Calculated properties

## tetragonal AgCd2InSe4 (space group #121), start: r²SCAN, carriers: both
G0W0@r²SCAN, with spin-orbit coupling where it matters, at 300 K results
G0W0 electron density-of-states effective mass: 0.10 m0
G0W0 hole density-of-states effective mass: 0.68 m0

## orthorhombic AsMgPSi (space group #24), start: r²SCAN, carriers: electrons
G0W0@r²SCAN, with spin-orbit coupling where it matters, at 300 K results
G0W0 electron density-of-states effective mass: 0.37 m0